Computed values

MACE-MPA-0 (machine-learned potential) predicts that Co3Ag [P-6m2] has a GH of 62.80 GPa, a VRH-averaged elastic modulus E of 165.8 GPa, an elastic constant C11 of 273.1 GPa, an elastic constant C12 of 134.0 GPa, an elastic constant C13 of 74.96 GPa and an elastic constant C33 of 271.4 GPa.
DFT (PBEsol) predicts that MgZn2HgSTe3 [Pm] has a GH of 18.29 GPa, a VRH-averaged elastic modulus E of 48.59 GPa, a largest normal-mode wavenumber at the simulation cell's Brillouin-zone center of 336.9 cm-1, an alloy formation enthalpy from the Pm parent compounds MgZn3STe3 and MgHg3STe3 of -3.855 meV/atom, a Poisson's ratio (Hill) of 0.329 and a polycrystalline longitudinal sound velocity of 3.563 km/s.